Simulation summary

When TiPtAuCu(100) surface in No. 119 (d_slab = 7.8 Å) is calculated with MGGAC, the D(E) averaged from about 0.2 eV below to about 0.2 eV above E_F is 0.841 states/eV per atom.

We ran hybrid DFT (HSE06) on a slab model of the (001) surface of YAuSi (about 12 Å thick, orientation given in the ordered crystal's axes, with lanthanum in place of the outermost yttrium) and found that its D(E) averaged from about 0.2 eV below to about 0.2 eV above E_F is 0.395 states/eV per atom.

We ran HSE03 on a slab model of the (100) surface of PdAgF4 (~11 Å slab cut parallel to {110} of the tetragonal parent structure, with Br occupying the outermost F sites) and found that its D(E) averaged from about 0.2 eV below to about 0.2 eV above E_F is 0.339 states/eV per atom.

We ran hybrid DFT (HSE06) on the (010) surface of YAu6Al in C2/m (8.6 Å film) (remark: doubtful) and found that its D(E) averaged from about 0.2 eV below to about 0.2 eV above E_F is 0.293 states/eV per atom.

When La2PtSi2 in C2/m is calculated with DFT (r2SCAN), the D(E) averaged from about 0.2 eV below to about 0.2 eV above E_F is 0.481 states/eV per atom.

When Heusler ErPd2Sn is calculated with PBEsol+SOC, the D(E) averaged from about 0.2 eV below to about 0.2 eV above E_F is 2.044 states/eV per atom, the maximum site-projected spin moment is 2.428 μB and the max. abs. orbital moment on a single atom is 3.347 μB. As measured, it has an ordered moment of 5.7 μB (L2_1 (Heusler), for Er).

When a (110) film of RuIr8 (about 12 Å thick ({100} on the underlying cubic axes), with Co for the outermost Ir) is calculated with DFT (r2SCAN), the D(E) averaged from about 0.2 eV below to about 0.2 eV above E_F is 0.903 states/eV per atom, the spin polarization P close to the Fermi level is -3.41 % and the maximum site-projected spin moment is 2.188 μB.

When ZrAuGe2(101) surface in No. 129 (d_slab = 14.4 Å) is calculated with DFT-PBEsol (remark: doubtful), the D(E) averaged from about 0.2 eV below to about 0.2 eV above E_F is 0.468 states/eV per atom.

When Fe5Pt3PdNi(110) surface in No. 99 (d_slab = 3.8 Å) is calculated with DFT (r2SCAN) (remark: doubtful), the D(E) averaged from about 0.2 eV below to about 0.2 eV above E_F is 0.722 states/eV per atom.

We ran DFT (r2SCAN) on Ru3RhPt2(11-20) surface in No. 156 (d_slab = 5.4 Å) and found that its D(E) averaged from about 0.2 eV below to about 0.2 eV above E_F is 1.538 states/eV per atom.

We ran DFT (r2SCAN) on Zr3NbN3(001) surface in No. 63 (d_slab = 9.2 Å) and found that its D(E) averaged from about 0.2 eV below to about 0.2 eV above E_F is 0.514 states/eV per atom.

We ran DFT-PBEsol on PdTe5(100) surface in No. 10 (d_slab = 20.3 Å) and found that its D(E) averaged from about 0.2 eV below to about 0.2 eV above E_F is 0.528 states/eV per atom.